Simulation summary

Task: estimate the r2SCAN result for TaNbNi in Cmmm.
Answer: formation energy from the elements -0.09 eV/atom

Q: What does vdW-DF-cx give for Ba2Sr2As2O in No. 139 (remark: doubtful: it includes the strain energy of another functional's geometry)?
A: The formation energy from the elements is -1.88 eV/atom.

Task: estimate the RPA@PBEsol result for CdRh2In in No. 225 (remark: doubtful: it includes the strain energy of another functional's geometry).
Answer: formation energy from the elements -0.36 eV/atom

Q: What does HSE06 give for W6RhNi in No. 200?
A: The formation energy from the elements is 0.20 eV/atom.

Task: estimate the r2SCAN+D3(BJ) result for AsSbOS2 in No. 129.
Answer: formation energy from the elements -0.37 eV/atom

Q: What does r2SCAN give for Ge3SeTe2 in No. 71?
A: The formation energy from the elements is -0.03 eV/atom.

Q: What does PBEsol give for Y4Si3Ge5 in C2?
A: The formation energy from the elements is -0.59 eV/atom.

Task: estimate the r2SCAN result for InGa5Sb6 in No. 156.
Answer: formation energy from the elements -0.22 eV/atom

Task: estimate the SOGGA result for Fe2Al in I4/mcm.
Answer: formation energy from the elements 0.11 eV/atom

Q: What does PBEsol give for GeSi3C3Sn in No. 6?
A: The formation energy from the elements is 0.26 eV/atom.

Q: What does r2SCAN+rVV10 give for La2Rh4NiPtB2 in I4/mmm?
A: The formation energy from the elements is -0.71 eV/atom.

Q: What does PET-OMAD-S (machine-learned potential) give for Li6YLuP4 in C2/m?
A: The formation energy from the elements is -1.00 eV/atom.

Task: estimate the HSE06 result for YRhPdIn in F-43m.
Answer: formation energy from the elements -0.94 eV/atom

Q: What does LDA give for WTiS2Se2 in No. 156 (remark: doubtful: it includes the strain energy of another functional's geometry)?
A: The formation energy from the elements is -0.97 eV/atom.

Task: estimate the r2SCAN result for BeCd5Te6 in R3.
Answer: formation energy from the elements -0.53 eV/atom

Task: estimate the TPSS result for Ga4AlP2Sb3 in No. 8 (remark: doubtful: it includes the strain energy of another functional's geometry).
Answer: formation energy from the elements -0.23 eV/atom

Task: estimate the MACE-MPA-0 (machine-learned potential) result for Zr2AlN3 in Immm.
Answer: formation energy from the elements -1.37 eV/atom

Task: estimate the WC result for K2SiF2Cl4 in No. 12.
Answer: formation energy from the elements -2.23 eV/atom

Task: estimate the mBEEF result for Ca2GaSbO6 in No. 87.
Answer: formation energy from the elements -2.47 eV/atom

Q: What does PBEsol give for WMoVCrC2 in P4mm?
A: The formation energy from the elements is -0.12 eV/atom.

Q: What does r2SCAN+D3(BJ) give for Mg2HgZn2Te5 in No. 160 (remark: doubtful: it includes the strain energy of another functional's geometry)?
A: The formation energy from the elements is -0.63 eV/atom.

Task: estimate the PBEsol result for MoAuSe4 in No. 10.
Answer: formation energy from the elements -0.18 eV/atom

Q: What does HSE06 give for CsRbLi4P2 in Pmm2?
A: The formation energy from the elements is -0.59 eV/atom.

Task: estimate the PBEsol result for Rh6Cu3Sn2Si in Immm.
Answer: formation energy from the elements -0.43 eV/atom